Computed values

r2SCAN+rVV10 and r2SCAN gives BaS$_2$Sn [#6] a maximum TSM electromechanical coupling k² of 4.3 %, a max. e31,f (clamped film) of 0.48 C/m2 and a maximum energy harvesting figure of merit of 1.8 GPa.
r2SCAN+rVV10 and r2SCAN gives ZrSiTe4 [Cmc21] a maximum TSM electromechanical coupling k² of 3.4 %, a max. e31,f (clamped film) of 0.21 C/m2 and a maximum energy harvesting figure of merit of 0.36 GPa.
r2SCAN+U and HSE06 gives CoFeAlO4 [P4122] a maximum TSM electromechanical coupling k² of 0.0 %, a max. e31,f (clamped film) of 0.02 C/m2 and a maximum energy harvesting figure of merit of 0 GPa.
r2SCAN gives AgAuO$_4$Y$_2$ [#187] a maximum TSM electromechanical coupling k² of 0.1 %, a max. e31,f (clamped film) of 0.09 C/m2 and a maximum energy harvesting figure of merit of 0.09 GPa.
r2SCAN predicts that FePtSn$_2$Ta$_2$ [#122] has a maximum TSM electromechanical coupling k² of 7.6 %, a max. e31,f (clamped film) of 1.77 C/m2 and a maximum energy harvesting figure of merit of 10.9 GPa.
r2SCAN predicts that Y4O(NO3)(OH)9 [P21] has a maximum TSM electromechanical coupling k² of 0.4 %, a max. e31,f (clamped film) of 0.15 C/m2 and a maximum energy harvesting figure of merit of 0.31 GPa.
r2SCAN+U and HSE06 gives Ba3Fe3TaSi2O14 [P321] a maximum TSM electromechanical coupling k² of 5.3 %, a max. e31,f (clamped film) of 0.66 C/m2 and a maximum energy harvesting figure of merit of 4.1 GPa.
r2SCAN+rVV10 and r2SCAN predicts that Bi$_2$CaMgSr [#36] has a maximum TSM electromechanical coupling k² of 3.6 %, a max. e31,f (clamped film) of 0.59 C/m2 and a maximum energy harvesting figure of merit of 1.9 GPa.
r2SCAN gives ordered ZnTe$_{0.125}$Se$_{0.875}$ [#216] a maximum TSM electromechanical coupling k² of 0.0 %, a max. e31,f (clamped film) of 0.02 C/m2 and a maximum energy harvesting figure of merit of 0 GPa.
r2SCAN+U and HSE06 predicts that MgO$_6$V$_3$ [#1] has a maximum TSM electromechanical coupling k² of 17.5 %, a max. e31,f (clamped film) of 1.39 C/m2 and a maximum energy harvesting figure of merit of 16.5 GPa.
r2SCAN gives RbVO$_2$(SO$_4$)·3H$_2$O [#4] a maximum TSM electromechanical coupling k² of 4.1 %, a max. e31,f (clamped film) of 0.22 C/m2 and a maximum energy harvesting figure of merit of 1.0 GPa.
r2SCAN+rVV10 and r2SCAN gives CdS [P63mc] a maximum TSM electromechanical coupling k² of 5.4 %, a max. e31,f (clamped film) of 0.46 C/m2 and a maximum energy harvesting figure of merit of 2.6 GPa.
PBEsol+U gives CaO$_3$Ru [#182] a maximum TSM electromechanical coupling k² of 0.1 %, a max. e31,f (clamped film) of 0.17 C/m2 and a maximum energy harvesting figure of merit of 0.3 GPa.
r2SCAN predicts that ZrTi2O6 [Cm] has a maximum TSM electromechanical coupling k² of 33.4 %, a max. e31,f (clamped film) of 3.69 C/m2 and a maximum energy harvesting figure of merit of 31.8 GPa.
r2SCAN+U and HSE06 predicts that NiO$_4$Ta [#109] has a maximum TSM electromechanical coupling k² of 0.4 %, a max. e31,f (clamped film) of 0.16 C/m2 and a maximum energy harvesting figure of merit of 0.1 GPa.
r2SCAN gives Ag$_3$P$_{11}$ [#8] a maximum TSM electromechanical coupling k² of 0.4 %, a max. e31,f (clamped film) of 0.17 C/m2 and a maximum energy harvesting figure of merit of 0.3 GPa.